non-crystalline In–Ga–Zn oxide with [In]:[Ga]:[Zn] = 2:1:1, O atom (bonded to 1 In and 2 Ga; 3.57 Å from the defect) at an O vacancy holding one H (charge +1; as H on metal; the missing O was bonded to 1 In, 1 Ga and 2 Zn; nearest metals In at 1.9 Å, Zn at 2.0 Å, Zn at 2.1 Å, Ga at 2.2 Å and Ga at 3.6 Å) by LAK on r²SCAN geometries (remark: such values missed their lab check; a learned potential made the glass) => nuclear quadrupole coupling constant C_Q of ¹⁷O 3.62 MHz